Simulation summary

When a (20-21)-oriented surface of MgNi<sub>6</sub>Si<sub>4</sub> (magnesium nickel silicide) (P-6m2) is calculated with the study of adsorption in HSE06+D4 (starting from r2SCAN's structures) (remark: on one of two sides that nearly tie), the adsorption energy of H by HSE06+D4 is -0.85 eV and the adsorption energy of H less that of CO by HSE06+D4 is 1.11 eV.
We ran r2SCAN+rVV10 on skippenite (Bi2TeSe2) (R-3m) and found that its formation energy is -0.3 eV per atom. Experimentally, it has a formation enthalpy of -128 kJ/mol.
We ran r2SCAN meta-GGA on Pd and found that its elongation of the equilibrium shape is 1, its flatness of the equilibrium shape is 1, its share of the equilibrium shape on its main form of face is 50 %, its mean surface energy of the equilibrium shape is 1.64 J/m², its formation energy of a 5 nm particle is 0.195 eV per atom and its sphericity of the equilibrium shape is 0.95. When it is measured, the mean surface energy is 2.1 J/m² (fcc).
We ran r2SCAN+rVV10 on Hg2NpO4 (P-1) and found that its density is 10.10 g/cm³, its energy above competing phases is 14 meV/atom and its cohesive energy is 4.37 eV/atom.
We ran r2SCAN meta-GGA on RhSi<sub>31</sub>B<sub>16</sub>P<sub>16</sub> (C2) and found that its bulk modulus is 126 GPa.
We ran r2SCAN meta-GGA on a (0001)-oriented surface of SrTa<sub>2</sub>O<sub>3</sub>(PO<sub>4</sub>)<sub>2</sub> (R-3m) (remark: may be polar) and found that its surface energy is 2.1 J/m².
We ran r2SCAN meta-GGA on the V-Rh-Ir compound V<sub>2</sub>RhIr<sub>5</sub> (P4/mmm) and found that its volume is 14 Å³ per atom.
When β-Si<sub>3</sub>N<sub>4</sub> (face: (1 0 0)) is calculated with a search for surface states (r2SCAN), the calculated part of the gap that surface states fill is 4.27 eV, the calculated reach of filled surface states into the gap is 0.76 eV and the calculated reach of empty surface states into the gap is 3.51 eV.
We ran RPBE on a (100)-oriented surface of Gd<sub>3</sub>InN (gadolinium indium nitride) (Pm-3m) and found that its adsorption energy of N by RPBE is -1.90 eV.
When ordered Mg<sub>0.5</sub>Zn<sub>0.5</sub>Te<sub>0.75</sub>Se<sub>0.25</sub> (C2) is calculated with r2SCAN+rVV10, the density is 4.60 g/cm³, the energy above competing phases is 47 meV/atom and the cohesive energy is 3.00 eV/atom.
We ran r2SCAN meta-GGA on gamma-Nb<sub>4</sub>N<sub>3</sub> and found that its elongation of the equilibrium shape is 1.04, its flatness of the equilibrium shape is 1, its share of the equilibrium shape on its main form of face is 56 %, its mean surface energy of the equilibrium shape is 1.86 J/m², its formation energy of a 5 nm particle is -0.940 eV per atom and its sphericity of the equilibrium shape is 0.85.
When DyBiBr6 (C2) is calculated with r2SCAN+rVV10 (remark: 4f levels left out), the calculated band gap is 3.9 eV.
We ran DFT (PBEsol) on BiSc4Se3 (Pmmm) and found that its density is 6.09 g/cm³, its energy above competing phases is 72 meV/atom and its states at Fermi level is 0.57 per eV per atom.
We ran a search for surface states (r2SCAN) on cubic perovskite LaAlO<sub>3</sub> (face: (2 1 1)) and found that its calculated gap at the face is 3.91 eV.
We ran r2SCAN meta-GGA on LiNdO2 (P21/c) (remark: 4f levels left out) and found that its calculated band gap is 4.1 eV.
When a (31-1)-oriented surface of Hf<sub>2</sub>Nb<sub>2</sub>C<sub>3</sub> (hafnium niobium carbide) (C2/m) is calculated with DFT (PBEsol), the work function is 3.9 eV.
When the Mn-Al compound Mn<sub>2</sub>Al<sub>13</sub> (P-1) is calculated with r2SCAN meta-GGA, the calculated band gap is 0.0 eV.
When a hydrogen interstitial (H<sub>i</sub>) in MgZrO<sub>3</sub> (magnesium zirconium oxide) (R3c) is calculated with r2SCAN, against HSE06's band edges, the defect's donor level, below the conduction-band bottom is 1.93 eV, the defect's acceptor level, above the valence-band top is 4.52 eV, the defect's deepest level, from the nearer band edge is 1.93 eV and the formation energy of interstitial H⁺ at the valence-band top, from H2 gas is -2.29 eV.
We ran r2SCAN meta-GGA on BaRh2Ge2 (I4/mmm) and found that its mean energy of a set of vacancies is 1.69 eV.
We ran the study of a defect in HSE06 (with r2SCAN's lattice and size correction) on a zinc interstitial (Zn<sub>i</sub>) in SrNb<sub>2</sub>O<sub>6</sub> (strontium niobium oxide) (P2<sub>1</sub>/c) and found that its defect's deepest level by HSE06, from the nearer band edge is 0.35 eV.
We ran r2SCAN meta-GGA on monoclinic Cu2GeS3 (Cc) and found that its electronic permittivity by r2SCAN is 11.52.
When ordered Ga<sub>0.5</sub>Al<sub>0.5</sub>Sb (P-4m2) is calculated with HSE06 hybrid DFT, the calculated least direct gap is 1.26 eV.
When Cd4ZnTe5 (R3m) is calculated with HSE06 hybrid DFT, the calculated least direct gap is 1.53 eV. Measurements on Cd0.8Zn0.2Te (alloy, F-43m) find an optical gap of 1.57 eV (300 K, transmission cut-on energy, optical transmission).
When NdBrF<sub>2</sub> (P2<sub>1</sub>/m) is calculated with r2SCAN+rVV10, the shear modulus is 27 GPa and the Young's modulus is 71 GPa.